Task: estimate the DFT-r2SCAN result for orthorhombic LaAu3Sn2 (#71).
Answer: bare Drude plasma energy 3.58 eV, smallest principal Drude plasma energy ħω_p 2.75 eV, lowest volume plasmon energy E_p 11.51 eV, plasmonic FOM (−Re ε/Im ε) at 633 nm 0.61, solar-weighted absorptance of an optically thick sample 36 % and luminous transmittance T_lum for a 10 nm thin film 26 %